Computed values

Compound & Symmetry & Functional & Remark & Result \\
\hline
trigonal Ba$_{2}$TeBr$_{2}$ & No. 164 & r2SCAN+rVV10 & - & electron mass (in the ab plane) 0.59 m_e; electron mass (along c) 0.55 m_e \\
tetragonal Ba$_{2}$MgAu$_{3}$As$_{4}$ & No. 115 & r2SCAN & - & nearest neighbours (Au–As) 2.66 Å; nearest neighbours (Mg–As) 2.76 Å; nearest neighbours (Ba–As) 3.49 Å \\
monoclinic Rb$_{3}$Tb$_{2}$HoTe$_{6}$ & No. 12 & r2SCAN+rVV10 & - & distance to the next valence band 0.00 eV \\
Pb2MgWO6 & Fm-3m & r2SCAN & - & highest NQR line (O) 0.093 MHz \\
orthorhombic BaCaSnSb$_{2}$ & No. 36 & r2SCAN+rVV10 & - & hole mass (along a) 0.20 m_e; hole mass (along c) 0.31 m_e; hole mass (along b) 3.4 m_e \\
monoclinic OsO$_{2}$F$_{3}$ & No. 7 & r2SCAN+rVV10 & - & mean Bader charge (Os) 2.90 e; mean Bader charge (O) -0.57 e; mean Bader charge (F) -0.59 e \\
hexagonal CsC$_{6}$ & No. 194 & r2SCAN & - & wavelength (dip in reflectance) 450 nm; reflectance (dip in reflectance) 5 % \\
cubic Fe$_{4}$InSb$_{12}$ & No. 204 & r2SCAN & - & log moment slope with log volume 2.81; hydrostatic bulk modulus 72.5 GPa \\
rhombohedral MgMnSe$_{2}$ & No. 160 & r2SCAN+rVV10 & - & bulk over shear modulus 3.37; longitudinal sound speed 4.35 km/s; transverse sound speed 2.01 km/s; mean sound speed 2.26 km/s; Debye temperature 229 K; minimum lattice thermal conductivity 0.54 W/(m K) \\
orthorhombic Ni$_{2}$CuSn & No. 59 & r2SCAN & - & field gradient Vzz (Ni) -0.62 ×10²¹ V/m²; field gradient's asymmetry (Ni) 0.97; quadrupole coupling size (Ni) 2.45 MHz; highest NQR line (Ni) 1.40 MHz; field gradient Vzz (Cu) 0.94 ×10²¹ V/m²; field gradient's asymmetry (Cu) 0.20 \\
hexagonal Mg$_{4}$Pt$_{2}$AlSi & No. 187 & r2SCAN & - & volume 17 Å³ per atom \\
Sr2MnGaO5 & Ima2 & r2SCAN+U & - & quadrupole coupling size (Mn) 5.85 MHz; highest NQR line (Mn) 1.75 MHz; field gradient Vzz (Ga) -8.69 ×10²¹ V/m²; field gradient's asymmetry (Ga) 0.30; quadrupole coupling size (Ga) 35.9 MHz; highest NQR line (Ga) 18.2 MHz \\
monoclinic Ag$_{5}$PdTe$_{6}$ & No. 12 & r2SCAN+rVV10 & - & wavelength (dip in reflectance) 420 nm; reflectance (dip in reflectance) 17 % \\
orthorhombic LaPdIn$_{4}$ & No. 63 & r2SCAN & metallic, and in good metals electrons carry most of the heat & electronic thermal conductivity by Wiedemann Franz at 300 K 29 W/(m K); bulk over shear modulus 2.21; longitudinal sound speed 3.75 km/s; transverse sound speed 2.00 km/s; mean sound speed 2.23 km/s; Debye temperature 230 K; minimum lattice thermal conductivity 0.52 W/(m K) \\
cubic Rb$_{2}$SrPbF$_{6}$ & No. 225 & r2SCAN & - & mean electron mass 2.80 electron masses \\
Ba3Bi2FeO9 & P-3m1 & r2SCAN+U & - & shear modulus 75.5 GPa; Young's modulus 191 GPa; Poisson ratio 0.26; density 7.64 g/cm³; hydrostatic bulk modulus 133 GPa; universal anisotropy index 0.00 \\